Computed values

According to r²SCAN with half a core hole, an O atom (neighbours Zn at 1.87 Å (which has 3 O), Zn at 2.06 Å (5 O), In at 2.09 Å (5 O), Zn at 2.13 Å (5 O); 2.45 Å from the defect) at an O vacancy (charge +2; the missing O was bonded to 1 In and 3 Zn; nearest metals Zn at 2.0 Å, Zn at 2.3 Å, In at 2.6 Å, Zn at 2.7 Å and Zn at 3.3 Å) in In-Zn-O in the amorphous phase (In:Zn at. ratio 1:3) (spectral broadening 1 eV, measured ZnO peak used as the energy calibration standard) (remark: not checked against measurements; a learned potential made the glass) has an O K-edge absorption intensity at the top of peak 1 of 3 (as a cross section) of 1.04 Mb, an O K-edge XAS peak cross-section (peak 2 of 3) of 0.78 Mb and an absolute height of the 3rd of 3 oxygen K-edge absorption peaks of 0.51 Mb. At the LAK with a full core hole on r²SCAN geometries level, an O atom (neighbours Zn at 1.98 Å (which has 4 O), Zn at 2.00 Å (4 O), In at 2.14 Å (6 O), Zn at 2.16 Å (4 O)) in In-Zn-O in the amorphous phase (In:Zn at. ratio 1:1) (no defects, quench #3, broadening = 1 eV, energy calibrated to expt. ZnO peak) (remark: not checked against measurements; a learned potential made the glass) shows an O K-edge absorption intensity at the top of peak 1 of 3 (as a cross section) of 0.98 Mb, an O K-edge XAS peak cross-section (peak 2 of 3) of 0.84 Mb and an absolute height of the 3rd of 3 oxygen K-edge absorption peaks of 0.63 Mb. According to r²SCAN with half a core hole, an O atom (neighbours Ga at 1.84 Å (which has 4 O), In at 2.11 Å (5 O), In at 2.16 Å (5 O)) in amorphous In-Ga-Zn oxide (In:Ga:Zn = 2:2:1) (defect-free, quenched sample 4, 1 eV broadening, energy scale calibrated to ZnO's measured peak) (remark: not checked against measurements; a learned potential made the glass) has an O K-edge absorption intensity at the top of peak 1 of 2 (as a cross section) of 0.90 Mb and an O K-edge XAS peak cross-section (peak 2 of 2) of 1.08 Mb. According to r²SCAN with a full core hole, an O atom (neighbours Ga at 1.84 Å (which has 5 O), Ga at 1.85 Å (4 O), In at 2.21 Å (5 O)) in amorphous indium gallium zinc oxide with an atomic ratio of In:Ga:Zn = 1:3:2 (defect-free cell from quench 2, reconstructed into a lower-energy geometry, 1 eV spectral smearing, energy scale anchored to the experimental peak of ZnO) (remark: not checked against measurements; a learned potential made the glass) has an O K-edge absorption intensity at the top of peak 1 of 4 (as a cross section) of 1.02 Mb, an O K-edge XAS peak cross-section (peak 2 of 4) of 0.89 Mb, an absolute height of the 3rd of 4 oxygen K-edge absorption peaks of 0.61 Mb and an O K-edge XAS peak cross-section (peak 4 of 4) of 0.44 Mb. According to LAK with a full core hole on r²SCAN geometries, an O atom (neighbours Ga at 1.83 Å (which has 4 O), Ga at 1.84 Å (4 O), Zn at 2.03 Å (4 O)) in amorphous InGaZnO4 with a low mass density of 4.75 g cm⁻³ (no defects, quench #2, broadening = 1 eV, energy calibrated to expt. ZnO peak) (remark: not checked against measurements; a learned potential made the glass) has an O K-edge peak absorption cross section (single peak) of 1.28 Mb. According to r²SCAN with a full core hole, an O atom (neighbours Ga at 1.89 Å (which has 5 O), In at 2.11 Å (6 O), In at 2.15 Å (6 O)) in In-Ga-O in the amorphous phase (In:Ga at. ratio 3:1) (no defects, quench #1, broadening = 1 eV, energy calibrated to expt. ZnO peak) (remark: not checked against measurements; a learned potential made the glass) has an O K-edge absorption intensity at the top of peak 1 of 2 (as a cross section) of 0.98 Mb and an O K-edge XAS peak cross-section (peak 2 of 2) of 0.75 Mb. According to LAK with a full core hole on r²SCAN geometries, an O atom (of a hydroxyl; neighbours Ga at 1.93 Å (which has 4 O), In at 2.28 Å (6 O); H at 1.010 Å; 1.01 Å from the defect) at interstitial H (charge +1; as a hydroxyl; nearest metals Ga at 2.4 Å, In at 2.7 Å, Ga at 2.8 Å, In at 2.8 Å and In at 2.8 Å) in amorphous indium gallium zinc oxide with an atomic ratio of In:Ga:Zn = 4:2:3 (spectral broadening 1 eV, measured ZnO peak used as the energy calibration standard) (remark: not checked against measurements; a learned potential made the glass) has an O K-edge absorption intensity at the top of peak 1 of 2 (as a cross section) of 0.76 Mb and an O K-edge XAS peak cross-section (peak 2 of 2) of 1.32 Mb. According to r²SCAN with half a core hole, an O atom (neighbours In at 2.11 Å (which has 5 O), In at 2.19 Å (6 O), In at 2.24 Å (5 O), In at 2.33 Å (6 O)) in amorphous In-Ga-Zn oxide (In:Ga:Zn = 10:1:1) (defect-free, quenched sample 1, 1 eV broadening, energy scale calibrated to ZnO's measured peak) (remark: not checked against measurements; a learned potential made the glass) has an O K-edge absorption intensity at the top of peak 1 of 2 (as a cross section) of 1.11 Mb and an O K-edge XAS peak cross-section (peak 2 of 2) of 1.00 Mb.